Formula, Space group, System, Theory, Remark, Result, expt.
ScNi9In2, R-3m, -, r²SCAN, -, unit-cell parameter a 4.795 angstrom; unit-cell edge length c 23.47 angstrom, -
Pd3CuSe6, R3, "Fe substituting for Pd (site 1 of 3), 1 in 12", HSE, doubtful, ΔE_sub 1.1 eV, -
Nb4CrSi3(101) surface, "I4/mcm, No. 140", 10.9 Å slab, WC, doubtful: it includes the strain energy of another functional's geometry, E_surf 2.6 J/m2, -
Mo6GaSi, "Pm-3, No. 200", "point defect Nb_Mo, 1 of 24 replaced", r²SCAN+SOC, -, ΔE_sub -0.3 eV, -
Ti4InBiN2(11-20) surface, "P-6m2, No. 187", 8.0 Å slab, N12, doubtful: it includes the strain energy of another functional's geometry, E_surf 1.5 J/m2, -
cubic La2O3, Ia-3, "W substituting for La (site 1 of 2), 1 in 16", mBEEF, -, calculated largest spacing between adjacent energy levels near the Fermi level 3.053 eV; calculated occupied-unoccupied gap 0.804 eV, "La2O3 (C-form, Ia-3): optical gap 5.6 eV (film, onset of strong absorption, UV absorption edge)"
LaIn2ScO6, P1, -, r²SCAN, -, mean atomic volume 14 A^3/atom, -
W2TiHf2N5, Imm2, -, r²SCAN, -, mean atomic volume 11 A^3/atom, -
KGaSe2, "C2/c, No. 15", -, HSE, -, calculated largest spacing between adjacent energy levels near the Fermi level 3.384 eV; calculated occupied-unoccupied gap 3.384 eV, -
CuAg3, "P6_3/mmc, No. 194", -, SCAN, -, DOS near E_F (about ±0.4 eV) 0.294 states/eV per atom, -
Mg4ZrZn5(110) surface, "P4/mmm, No. 123", 4.5 Å slab, r²SCAN, doubtful, DOS near E_F (about ±0.2 eV) 0.516 states/eV per atom, -
triclinic BiTaO4, -, "point defect Ni_Ta (site 1 of 2), 1 of 4 replaced", AM05+U, -, total spin moment per cell 2.987 μB; largest local spin magnetic moment μ_spin 2.061 μB, -
MgHgS2, "I-42d, No. 122", "point defect As_S, 1 of 16 replaced", MACE-MPA-0+D3(BJ) (machine-learned potential), -, ΔE_sub 2.0 eV, -
Sr2Pt4NiGe3, P-4m2, -, GGA-PBEsol, -, DOS near E_F (about ±0.4 eV) 0.710 states/eV per atom; Hill shear modulus 23.25 GPa; VRH-averaged elastic modulus E 65.54 GPa; stiffness matrix element C11 162.0 GPa; stiffness matrix element C12 72.19 GPa; stiffness matrix element C13 118.9 GPa, -
Ca2Cr3O8, "C2/m, No. 12", "neutral point defect V_O (site 2 of 3), 26-atom cell, chemical potentials of the pure elements", GGA-PBEsol, -, ΔE_f 3.7 eV, -
Cd2SnSiP4(100) surface, "I-4, No. 82", 14.4 Å slab, HISS, -, electron affinity 3.7 eV, -
TaPd2, Immm, "Pb substituting for Ta, 1 in 9", GGA-PBEsol, -, DOS near E_F (about ±0.4 eV) 0.603 states/eV per atom, -
K2AuMnBr6, "P-1, No. 2", "point defect Pb_K, 1 of 6 replaced", OFR2, -, total spin moment per cell 13 μB; largest local spin magnetic moment μ_spin 4.095 μB, -
SrMoNiP2, I-4m2, "neutral Sr vacancy, 25-atom cell", r²SCAN, -, DOS near E_F (about ±0.4 eV) 0.500 states/eV per atom, -
Sc2N, I41/amd, "(001) surface, 7.1 Å film", SCAN+rVV10, -, calculated electronic band gap 0.0 eV, -
Ru5Pt7, "Cm, No. 8", -, OFR2, -, DOS near E_F (about ±0.4 eV) 1.047 states/eV per atom, -
RbCaVCl6, "P312, No. 149", -, r²SCAN, "doubtful: the run may have ended in a false, metastable or unconverged electronic or spin state", largest local spin magnetic moment μ_spin 1.916 μB, -
La3RhAl3Sn2, P31m, "Sb substituting for Sn, 1 in 6", rev-vdW-DF2, doubtful: it includes the strain energy of another functional's geometry, ΔE_sub -0.5 eV, -
hexagonal Laves phase HfFe2(10-10) surface, -, 4.2 Å slab, r²SCAN, -, E_surf 2.5 J/m2, -
RbAlS2, "C2/c, No. 15", -, r²SCAN, -, hole effective mass (harmonic mean over directions) 1.677 m_0; median of the optical transition energies 7.829 eV, -
W2B, "I4/mcm, No. 140", "point defect Ni_W, 1 of 16 replaced", OFR2, doubtful: it includes the strain energy of another functional's geometry, ΔE_sub 0.5 eV, -
CsYIn2Br6, R3, "Cl substituting for Br (site 1 of 2), 1 in 18", HSE, doubtful: it includes the strain energy of another functional's geometry, ΔE_sub -0.3 eV, -
InGa2P2Sb, "Cm, No. 8", "neutral point defect Sb_In, 36-site supercell", EV93, -, calculated largest spacing between adjacent energy levels near the Fermi level 0.440 eV; calculated occupied-unoccupied gap 0.440 eV, -
Ga6AlSb7, "P1, No. 1", "neutral point defect Ga_Sb (site 2 of 7), 28-atom cell, chemical potentials of the pure elements", PET-OMat-S+D3(BJ) (machine-learned potential), -, ΔE_f 1.1 eV, -
In3Bi3S8, R-3m, -, PET-OMAD-S (machine-learned potential), doubtful: it relaxed to a cell whose proportions differ from the given one's by over 8%, stiffness matrix element C44 20.24 GPa; max. Γ phonon freq. (computed cell) 278.1 1/cm; Poisson's ratio ν_H in the Hill approximation 0.328; polycrystalline P-wave velocity 3.315 km/s; polycrystalline shear wave velocity 1.679 km/s; Debye temperature from elastic constants 190.6 K, -
HfPdCu(100) surface, "I4mm, No. 107", 8.4 Å slab, AM05, -, DOS near E_F (about ±0.2 eV) 0.730 states/eV per atom, -
CoNiCu3Al5(110) surface, "P4mm, No. 99", 6.2 Å slab, r²SCAN, doubtful, DOS near E_F (about ±0.2 eV) 0.297 states/eV per atom; spin polarization ratio near the Fermi energy -4.77 %, -